Calculated properties

CaCo2SiP in I4mm
functional: r2SCAN+rVV10
density of states N(E) averaged over approximately E_F ± 0.2 eV: 0.522 states/eV per atom

orthorhombic La5Pd2Al in Fmmm, Ge atom occupying an Al lattice site, 1 in 4
functional: rev-vdW-DF2
remark: doubtful: it includes the strain energy of another functional's geometry
ΔE_sub: -1.0 eV

InBiTe2 in R3m, (11-20) surface, 11.0 Å film
functional: DFT (PBEsol)
surface energy: 0.3 J m⁻²

tetragonal SrBe2PAs (1 0 0) surface in I4mm, 5.6 Å film
functional: SevenNet-l3i5 (machine-learned potential)
remark: doubtful: the cells may differ in a second way, such as a distortion that only some of them made, so their differences needn't come from the stated change
surface energy: 0.7 J m⁻²